Computed values

[r2SCAN+rVV10] 2×1-reconstructed Si(001), otherwise H-terminated, reaction NH3(g) → NH2* + H* (dissociative adsorption) at neighbouring atoms of two dimers in one row (bare Si and bare Si), lateral cell area of 2.36 nm²: ZPE contribution to the surface reaction barrier E_a, referenced to the adsorbed reactant = -0.18 eV, ZPE(TS) − ZPE(separated reactants) = -0.05 eV, ZPE(adsorbed state before reaction) − ZPE(separated reactants) = 0.13 eV, ΔZPE of reaction (separated reactants → product) = -0.02 eV
[r2SCAN] non-crystalline Ga-Zn oxide of metal composition Ga:Zn = 1:1, Ga atom (neighbours O at 1.85, 1.85 and 1.85 Å; nearest metal Zn at 3.01 Å; 2.0 Å from the defect) with the most spin in its sphere at an O vacancy (charge +1; the missing O was bonded to 3 Ga; nearest metals Ga at 1.8 Å, Ga at 2.0 Å, Ga at 2.1 Å, Zn at 3.3 Å and Zn at 3.6 Å) (remark: not checked against measurements; a learned potential made the glass; this method's Ga and In couplings were 30 to 70% too small in two measured radicals; the isotropic part lacks core polarization; this form is never the stable one in HSE06): ⁶⁹Ga isotropic HFC constant = 2089 MHz, ⁶⁹Ga principal HFCC (smallest in magnitude) = 2017 MHz, ⁶⁹Ga hyperfine tensor eigenvalue of second-largest magnitude = 2019 MHz, ⁶⁹Ga hyperfine coupling A_zz (largest-magnitude principal value) = 2233 MHz
[ωB97M-V//r2SCAN+rVV10 with a CCSD(T) cluster correction] amorphous SiO2 with 4.1 OH per nm², reaction O-H* + O-AlMeCl* → (O)2AlCl* + CH4 (later ligand exchange; following O-H* + AlMe2Cl → O-AlMeCl* + CH4; the grafted Al is bonded to one O and one OH of the surface), 1.45 nm² cell (remark: r2SCAN+rVV10 missed its lab check on barriers; one patch of a glass that a learned potential made): barrier height = 1.46 eV, backward barrier from the adsorbed products = 1.70 eV
[BEEF-vdW on rescaled rev-vdW-DF2 geometries] Ga-doped Ir(100) (one substitutional dopant, site 3.8 Å below the surface) (remark: the same calculation in rev-vdW-DF2 missed its lab check on pure metals; the real surface reconstructs, unlike this one): Ga-on-Ir defect formation energy E_f (chemical potentials: gas-phase GaH₃ − 3/2 H₂ for Ga, elemental solid for Ir) = -1.61 eV
[r2SCAN (VASP)] indium monoantimonide (F4̄3m, no. 216), As_In at the ISF on the (111) plane, charge state 0, relative to its bulk site (remark: not checked against measurements; the reference site may not be converged): E_seg (hexagonal stacking, 0.5 Å from the fault midplane toward the cation face) = -0.037 eV, site energy E_site in hexagonal (ABA) stacking at a distance of 3.3 Å from the central plane of the fault in the anion-face direction = -0.004 eV, site energy at 4.3 Å from the fault center toward the cation face (cubic stacking) = -0.010 eV, site energy at 7.1 Å from the fault center toward the anion face (cubic stacking) = 0.060 eV
[r2SCAN+rVV10] wurtzite AlN with Zn on 16.7% of the cation sites and Zr on 16.7% of the cation sites, (0001) film at -1% biaxial strain, one quasi-random Al32Zn8Zr8N48 cell, single domain: clamped-ion piezoelectric coefficient e33 = -0.68 C/m², internal-strain contribution to the piezoelectric constant e33 = 2.50 C/m², clamped-ion elastic stiffness constant c33 = 424 GPa
[r2SCAN] a-Ga₂O₃, O atom (bonded to 4 Ga at 1.83 to 2.09 Å), pristine, quenched model 3 (remark: such values missed their lab check; a learned potential made the glass): NQCC C_Q for ¹⁷O = -3.10 MHz, quadrupole asymmetry parameter η = 0.77
[optB88-vdW//rev-vdW-DF2] the reaction Ru(acac)3* → Ru(CH3C(O)CHC(CH2)O)(acac)2* + H* on Ru(0001), acac: acetylacetonate (remark: this method puts whole depositions too far uphill; an adsorbed state has a lower form, perhaps behind a barrier; close to its periodic image, so may depend on the cell's size): reaction energy for separately adsorbed reactants and products = -1.65 eV
[HSE06 (partly with r2SCAN force constants) + T-matrix and Boltzmann transport] zinc-blende GeSi (F-43m), vacancy on Ge's site, ordered model, charge +2, no free-carrier scattering (remark: the same calculation in r2SCAN missed its lab check on dopants that give free carriers; rough, as it's largely extrapolated to long waves; from a small supercell, whose images affect the defect strongly; the real, disordered material conducts heat much less well; a lower structure may have been missed; this charge state may not be the stable one; rough, as an atom is too loosely held to be harmonic): k_L (300 K, defect conc. 1e21 cm⁻³) = 6.13 W m⁻¹ K⁻¹
[ωB97M(2)//PBE0-D3(BJ)] gas-phase reaction Al(CH3CH(CH2)CH3)2Br → AlH(CH3CH(CH2)CH3)Br + CH3C(CH2)CH3 (remark: the same calculation in ωB97M-V missed its lab check on main-group barriers): activation enthalpy ΔH‡ at 298 K, one step = 114.3 kJ/mol
[B2GP-PLYP-D3(BJ)//ωB97X-D3(BJ)] gas-phase dissociative ionization e⁻ + ZrMe4 → ZrMe3⁺ + CH3 + 2 e⁻ (remark: not checked against measurements): E_th (thermochemical, 0 K) = 9.46 eV
[r2SCAN-D4//ωB97X-D3(BJ)] gaseous HNC, name: hydrogen isocyanide: adiabatic ionisation potential (AIP) = 11.87 eV
[r2SCAN ΔSCF on r2SCAN+rVV10 geometries] clean C54-TiSi₂(001), C atom (bonded to 2 C and O, and to Si of the surface) of intact adsorbed acetylacetone (enol), at a coverage of 0.64/nm² (remark: its lab check passed, but had no case like this; the thin slab distorts; the surface is metastable, as it has a lower form): C 1s binding energy (referenced to the Fermi level, calibrated to one measured line) = 286.11 eV
[r2SCAN] Mn at the Cu/TaN coincidence phase boundary, (111) plane of Cu against the N-terminated (0001) plane of WC-type TaN, 1 solute per 0.66 nm², 4:3 surface unit cell match, twist angle 30°, TaN strain -0.6% and -0.6% (remark: not checked against measurements; an idealized interface, with no sites tried inside the TaN; the fracture surfaces are metastable): free-surface segregation energy of a solute from a substitutional site in bulk Cu to the Cu fracture surface (negative if bound) = -0.14 eV
[r2SCAN] amorphous InGaZnO4 (cooled at 3 K/ps), Ga atom (bonded to 4 O; 1.95 Å from the defect) at an O vacancy holding one H (charge +1; as H on metal; the missing O was bonded to 2 Ga and 1 Zn; nearest metals Ga at 1.8 Å, Ga at 2.0 Å, Zn at 2.7 Å, Zn at 2.9 Å and Zn at 3.2 Å) (remark: such values missed their lab check; a learned potential made the glass): ⁷¹Ga quadrupole coupling C_Q (eQV_zz/h) = 17.5 MHz, quadrupole asymmetry parameter η = 0.42
[r2SCAN-D4//ωB97X-D3(BJ)] gas-phase dissociative electron attachment e⁻ + TaCl2(OMe) → TaCl2 + OCH3⁻ (remark: not checked against measurements; a ground state's spin is unsure): E_th (thermochemical, 0 K) = 3.53 eV
[r2SCAN+rVV10] HF adsorbate on the clean (110) surface of tungsten, intact molecule, surface coverage 0.88 nm^-2 (remark: at best metastable, as a reacted form is lower in r2SCAN+rVV10): surface deformation energy = 0.03 eV, adsorbate deformation energy = 0.04 eV, interaction term of the adsorption energy, with adsorbate and surface in their deformed geometries = -0.48 eV, E_c^nl contribution to E_ads = -0.11 eV, change in zero-point energy upon adsorption = 0.02 eV, highest harmonic wavenumber of the adsorbate = 3318 cm⁻¹
[HSE06 + Boltzmann transport with a constant mean free path] WC-type niobium(III) nitride, at the r2SCAN equilibrium geometry (remark: the same calculation in r2SCAN missed its lab check; its Fermi surface is small, so slight doping could change this greatly): 295 K Hall concentration (unsigned, from the mean Hall coefficient) = 0.0793 ×10²² cm⁻³, Hall mobility per nanometre of carrier mean free path (T = 295 K) = 3.37 cm2/V·s
[r2SCAN + T-matrix and Boltzmann transport] wurtzite GaN (P63mc), interstitial Ni, charge +2, 2 unpaired electrons, no free-carrier scattering, 1e20 defects/cm³ (remark: this method missed its lab check on dopants that give free carriers; the defect's scattering is probably a little low; leaves out scattering by the defect's spin or reorientation): average phonon-defect scattering rate at 1 THz = 0.062 ns⁻¹, average phonon-defect scattering rate at 1.5 THz = 0.37 ns⁻¹, average phonon-defect scattering rate at 2 THz = 1.4 ns⁻¹, average phonon-defect scattering rate at 3 THz = 19 ns⁻¹, average phonon-defect scattering rate at 4 THz = 120 ns⁻¹, average phonon-defect scattering rate at 6 THz = 89 ns⁻¹
[RPBE//rev-vdW-DF2] reaction Al(hfac)(CH3)* → Al(hfac)* + CH3* on Al-terminated θ-CuAl2(001), hfac: hexafluoroacetylacetonate: activation barrier relative to the adsorbed reactant = 1.45 eV
[rev-vdW-DF2] Mg_Si in RhSi(011) (MnP type, Si termination, depth 1.4 Å), b < a < c setting: perpendicular height of magnesium measured from the outermost atoms of the clean surface = -1.48 Å, Δr(Mg) relative to the lattice site = 0.21 Å, Mg–Rh nearest-neighbour distance = 2.54 Å, Mg–Si nearest-neighbour distance = 2.64 Å, net Bader charge of Mg = 1.46 e, greatest distance moved by a host atom = 0.32 Å
[PBE0-D3(BJ)//ωB97X-D3(BJ)] gas-phase dissociative electron attachment e⁻ + SiF2(OtBu) → SiF(OtBu)⁻ + F (remark: not checked against measurements): E_th (thermochemical, 0 K) = 4.47 eV
[r2SCAN on HSE06 geometries] zinc-blende gallium monophosphide, missing gallium atom, charge -2, spin 1/2, about C3v symmetry, nucleus: P with 4 Ga at 2.36 to 2.39 Å, 3.83 Å from the atom with the most spin, mean of 3 alike: ∫(ρ↑ − ρ↓) dV over the atom's Voronoi cell = 0.042 electrons
[HSE06] O_i point defect near the interface of a-Al₂O₃ on a-InGa₃Zn₂O₈, 0.9 Å into the amorphous InGa3Zn2O8 from interface 2, bonded to 1 Al + 1 Ga + 1 O at charge +2, bonded to 1 Ga + 1 In + 1 Zn at charge -2 (remark: one site in one model; includes a wider rearrangement of the stack; the defect moves or rebonds away from this site; not converged with the cell's size; its depth differs with its charge; this method missed its lab check): disproportionation energy U_eff for 2 D^q → D^(q+1) + D^(q−1), q = 0 = 1.38 eV, disproportionation energy U_eff for 2 D^q → D^(q+1) + D^(q−1), q = -1 = -0.92 eV